crystal; space group; system; functional; remark; result
SiCH3 on Si-terminated NbSi2(10-12) with 9.8 C atoms per nm² preadsorbed; -; 1.53 nm² cell; rev-vdW-DF2; "this method missed its lab check on clean surfaces; the surface itself rearranges; the layer rearranges into a lower form than its reference; the search may have missed a lower arrangement of the layer; may include a further rebuilding of the surface; the layer is metastable"; "formation energy (gas-phase references: CH4, SiH4, H2) 0.79 eV; ΔΔE_ads vs. clean surface (positive = weaker binding) 1.44 eV"
HfS2 (P-3m1) with Br on 1.04% of the S sites (3.1×10²⁰ cm⁻³); -; bulk layered crystal, periodic array of neutral dopants, at the undoped r2SCAN+rVV10 lattice, no spin-orbit coupling; TASK on r2SCAN+rVV10 geometries; the same calculation in HSE06 missed its lab check; "optical effective mass m*_opt from rigidly filling the undoped host's conduction band with as many electrons 0.680 m_0; unscreened free-carrier plasma energy from rigid filling of the undoped host's conduction bands to the same electron concentration 0.793 eV"
wurtzite-type ZnO containing Ce at 2.08% of cation sites and charge-balancing cation vacancies at 2.08% of cation sites; -; stress-free, one quasi-random Zn46CeO48 cell; r2SCAN+rVV10; not checked against measurements; "ε⊥^S (static, E ⊥ c) 10.73; static dielectric constant parallel to c at constant strain, ε∥^S 10.29"
gas-phase ion-pair formation e⁻ + Fe(chd)(CO)3 → Fe(chd)(CO)2⁻ + CO⁺ + e⁻; -; chd: 1,3-cyclohexadiene; PBE0-D3(BJ)//ωB97X-D3(BJ); "not checked against measurements; the double hybrid and the other functionals disagree"; thermochemical threshold at 0 K 14.27 eV
CaAl4; I4/mmm; rearranged defect that began as N on Al's site, begun on the 4d Al site; RPBE; "not checked against measurements; a host atom left its site as it relaxed"; "formation energy relative to the most stable N site in the extreme Al-rich limit, where a native defect has zero formation energy 0.55 eV; formation energy relative to the most stable N site in the extreme Ca-rich limit, where a native defect has zero formation energy 0.00 eV; ΔEf relative to the most stable N site (midpoint chemical potentials) 0.23 eV"
symmetrically dimerized bare diamond(100)(2×1) surface; -; C atom (bonded to H, N and C, and to C of the surface) of intact adsorbed pyridine, coverage 0.99 per nm²; r2SCAN ΔSCF on r2SCAN+rVV10 geometries; not checked against measurements; "C 1s CLS vs. C bound to H, N and another C in gas-phase C5H5N -0.40 eV; initial-state part of the C 1s shift (relative to C bonded to H, N and C in gaseous pyridine) 1.10 eV; final-state (screening) part of the C 1s shift (relative to C bonded to H, N and C in gaseous pyridine) -1.50 eV"
amorphous In-Zn oxide (In:Zn = 1:2); -; "Zn atom (bonded to 4 O; to 5 O without the defect; 3.87 Å from the defect) at an O vacancy holding one H (charge -1; as H on metal; the missing O was bonded to 4 Zn; nearest metals Zn at 1.7 Å, Zn at 1.8 Å, Zn at 2.3 Å, Zn at 3.2 Å and Zn at 3.4 Å)"; DFT (r2SCAN); "such values missed their lab check; a learned potential made the glass; it may ionize in a larger cell; metals trap two of the electrons, and in HSE06 such forms are almost never as stable as charge +1; includes a lasting rearrangement of the glass; the sign means little, as η is near 1"; "C_Q(⁶⁷Zn) 10.5 MHz; asymmetry parameter of the nuclear quadrupole interaction 0.97"
step HI* → H* + I* on the Al-terminated Al3Ta(110) surface with an I precoverage of 6.5 nm⁻²; -; 1.4 nm² cell; optB88-vdW//rev-vdW-DF2; "not checked against measurements; the surface itself rearranges; the layer rearranges into a lower form than its reference; the layer rearranges into a higher form than its reference, and a lower one may exist; an adsorbed state may be short-lived; the layer has a lower arrangement that the search missed; the products may have a lower form, or attract"; ΔrE for separately adsorbed species -0.16 eV
Zn4SeS3; P-43m; carbon interstitial, an ordered alloy; r2SCAN with HSE06 band edges; "a lower state may be missing; the host's gap may be too narrow"; "ε(+1/+2) − Ev 0.39 eV; Ec − ε(+1/+2) 2.65 eV; ε(0/+1) − Ev 1.15 eV; donor ionization energy (0/+1) 1.88 eV; acceptor ionization energy (-1/0) 2.32 eV; Ec − ε(-1/0) 0.72 eV"
gaseous InMe3(NHMe2); -; name: (dimethylamine)trimethylindium; binary-encounter-Bethe (BEB) theory on G0W0 levels//ωB97X-D3(BJ); not checked against measurements; "rate coefficient for ionization by electron impact (Maxwell–Boltzmann distribution, k_BT_e = 2 eV) 8.2e-16 m³/s; rate coefficient for ionization by electron impact (Maxwell–Boltzmann distribution, k_BT_e = 3 eV) 5.8e-15 m³/s; rate coefficient for ionization by electron impact (Maxwell–Boltzmann distribution, k_BT_e = 5 eV) 3.4e-14 m³/s; rate coefficient for ionization by electron impact (Maxwell–Boltzmann distribution, k_BT_e = 10 eV) 1.7e-13 m³/s"
hydroxylated m-HfO2(-111) with terminal and bridging OH coverages of 2.3 and 2.3 nm⁻²; -; "Cl atom (in Cl2P; bonded to P, and to Hf of the surface) of reacted PCl3 (split into Cl2P (on Hf and O) and Cl (on Hf)), coverage 0.76 per nm²"; r2SCAN ΔSCF on r2SCAN+rVV10 geometries; "not checked against measurements; other products may be lower"; "Cl 2p3/2 core-electron binding energy shift (ΔCEBE) relative to Cl bound to P in an isolated PCl3 molecule -2.12 eV; initial-state contribution to the Cl 2p3/2 core-level shift relative to Cl bonded to P in gas-phase PCl3 -0.72 eV; screening contribution to the Cl 2p3/2 binding energy shift with respect to Cl bound to P in gaseous PCl3 -1.40 eV"
NiSi2; Fm-3m; N trapped at a vacancy of Si, N next to 3 Si and 1 Ni, including the vacancy's formation, N taken from NH3 with release of H2, removed Si referred to the pure element; r2SCAN+rVV10 on rescaled r2SCAN geometries; not checked against measurements; "solution energy without ZPE correction 2.56 eV; ZPE-corrected solution energy (ZPE from r2SCAN) 2.16 eV"
O vacancy near the SiO2-on-Si(001) interface after H addition to the defect; -; 1.1 Å into the amorphous SiO2 from interface 1; DFT (r2SCAN); "one site in one model; one charge is only metastable; the same calculation in HSE06 missed its lab check"; "thermodynamic transition level ε(+1/0) relative to the Si valence band maximum 1.08 eV; thermodynamic transition level ε(+1/-1) relative to the Si valence band maximum 1.11 eV; thermodynamic transition level ε(0/-1) relative to the Si valence band maximum 1.13 eV"
CHCOH* → CCOH* + H* step on the (001) face of Al/Cu-terminated η2-CuAl, indexed with b < c < a; -; -; RPBE//rev-vdW-DF2; -; "energy barrier for the surface reaction from the adsorbed initial state 1.98 eV; ETS − E(gas-phase reactant) -0.08 eV"
otherwise H-terminated Si(110); -; band of the antisymmetric Ge-H stretch of GeH3 bonded to Ge (2 modes per cell) at the reacting site after the step Ge2H6(g) → Ge2H5* + H* (at two bonded surface atoms (bare Si and bare Si)), 1.3 nm² cell; r2SCAN+rVV10; the product may have lower forms; "average bond length for the stretching mode 1.529 Å; Cartesian harmonic force constant k coupling the two atoms along their bond 15.8 eV/Å²"
gaseous AlCl2(SMe); -; name: dichloro(methanethiolato)aluminium; G0W0@ωB97X-D3(BJ)//ωB97X-D3(BJ); not checked against measurements; "EB of occupied level 8 (numbered from the HOMO, degenerate levels grouped) 15.1 eV; EB of occupied level 9 (numbered from the HOMO, degenerate levels grouped) 15.4 eV; EB of occupied level 10 (numbered from the HOMO, degenerate levels grouped) 15.8 eV; EB of occupied level 11 (numbered from the HOMO, degenerate levels grouped) 20.8 eV; EB of occupied level 12 (numbered from the HOMO, degenerate levels grouped) 24.5 eV; EB of occupied level 13 (numbered from the HOMO, degenerate levels grouped) 25.3 eV"
a free-standing (0001) film of 7 cation layers cut from wurtzite (P63mc) ZnO; -; 2×2 cell, with 2 × (OH⁻ added on the positive face and H⁺ added on the negative face), doped with 1 Ga for Zn and 1 N for O per 36 Å² cell, dopants in the outermost cation layer at the polarization's positive face; r2SCAN on r2SCAN+rVV10 geometries; not checked against measurements; solution energy (taking up β-Ga2O3 and NH3 and giving off wurtzite ZnO and H2O) 1.134 eV per Ga
low quartz (SiO2); -; magnesium-on-silicon substitution adjacent to the copper interstitial, charge +2, spin 3/2, about C1 symmetry, nucleus: Cu with 3 O at 1.85 to 1.94 Å, part of the defect, 3.95 Å from the atom with the most spin; hybrid DFT (HSE06); "transition-metal guests' couplings missed their lab check; the orbital term is left out, and may be large"; anisotropic part (A∥ − A_iso)/2 of the ⁶³Cu hyperfine interaction -93.3 MHz
w-AlN; -; boron-on-aluminum substitution adjacent to the hydrogen interstitial, net spin 1 μB at charge 0 and 0 μB at charge -1, in a metastable form at charge -1; DD-r2SCAN; one charge is never the lowest (negative U); "acceptor ionization energy (-1/0) 5.51 eV; Ec − ε(-1/0) 1.13 eV"
amorphous InGaZnO4 (cooled at 3 K/ps); -; Ga atom (bonded to 4 O at 1.81 to 1.88 Å) (the highest in coupling of 3 such), defect-free, quenched sample 6; DFT (r2SCAN); "such values missed their lab check; a learned potential made the glass"; "NQCC C_Q for Ga-71 16.6 MHz; asymmetry parameter of the nuclear quadrupole interaction 0.69"
MgF2 surface with (110) orientation; -; reaction Mg* + PEt3(g) → Mg(PEt3)* at a top Mg atom (originally bonded to 5 F), 1.58 nm² cell; HSE06-D3(BJ)//r2SCAN+rVV10; not checked against measurements; reaction energy of ligand uptake -1.76 eV
thermal ALD of iridium on Ir(211) with Ir(CH2CHCH2)(CO)3 as the precursor, followed by O3 and then H2; -; doses: 10 Pa for 2 s then 100 Pa for 10 s then 100 Pa for 10 s, with 5 s purges; a mean-field microkinetic model on RPBE//rev-vdW-DF2 (worse than guessing on published processes); "this model missed its lab check; every site acts as a step edge in the model; the precursor already loosens a ligand as it lands; the model has no sink for the precursor's carbon, so any that stays limits growth; etching, with solid C favoured; that may be false, as this functional puts deposition too far uphill; etching may be this functional's error"; net Ir atom uptake per ALD cycle at 200 °C -5.8e+06 atoms/nm²
an O vacancy near the interface of amorphous HfO2 on amorphous In2O3; -; 3.7 Å into the amorphous In2O3 from interface 1, at a site bonded to 3 In; HISS; "one site in one model; the glass itself may hold the carrier; a lower structure may be missing; the same calculation in HSE06 missed its lab check"; Fermi level above the amorphous In2O3 VBM at which charge states +2 and 0 have equal formation energy 2.65 eV
aqueous conversion of [Ta(C6H10NO4)(OH)2(H2O)] (capped trigonal prismatic, singlet, ligand bound by 2 alcohol O, 1 amine N and 1 carboxyl O) to [Ta(C6H10NO4)(OH)2] (octahedral, singlet, ligand bound by 2 alcohol O, 1 amine N and 1 carboxyl O); -; "balanced by liquid water; ligand, in any protonation state: bicinate"; ωB97M-V/SMD//B3LYP-D4 with 12 explicit outer waters and a learned potential's vibrations; "not checked against measurements; unsure by about 10 kJ/mol"; ΔG° at 25 °C 17.0 kJ mol⁻¹